Simulation summary

[PW91] Cs4HFI2 (Cmmm) (remark: doubtful: it includes the strain energy of another functional's geometry): E_form = -1.50 eV/atom
[LDA] β-PbO (Pbcm) (remark: doubtful: it includes the strain energy of another functional's geometry): E_form = -1.29 eV/atom [lab value: formation enthalpy -215.33 kJ/mol (β, yellow, orthorhombic, 298.15 K)]
[SevenNet-l3i5 (machine-learned potential)] Rb2PdTe2 (Immm): E_form = -0.83 eV/atom
[PW91] GeHf2O6 (C2) (remark: doubtful: it includes the strain energy of another functional's geometry): E_form = -2.73 eV/atom
[GGA-PBEsol] wollastonite (CaSiO3) (P-1): E_form = -3.12 eV/atom [lab value: formation enthalpy -1636 kJ/mol (β-wollastonite, 298 K)]
[PET-MAD-S 1.6 (machine-learned potential)] GeBi2Te4 (#160) (remark: doubtful: it includes the strain energy of another functional's geometry): E_form = -0.19 eV/atom [lab value: GeBi2Te4 (R-3m): formation enthalpy -149.8 kJ/mol (298 K, EMF)]
[r²SCAN] titanium vanadium nitride Ti4VN5 (#71): E_form = -1.82 eV/atom
[GGA-PBE] ordered AgBr0.75Cl0.25 (#221): E_form = -0.40 eV/atom
[r²SCAN] ZnMgGeO4 (#12): E_form = -2.10 eV/atom
[LDA] Zr2HfCN2 (#107) (remark: doubtful: it includes the strain energy of another functional's geometry): E_form = -1.96 eV/atom
[PET-MAD-S 1.6 (machine-learned potential)] B2GaAl2P5 (#160): E_form = -0.33 eV/atom
[GGA-PBE] NbSiC2 (#156): E_form = 0.00 eV/atom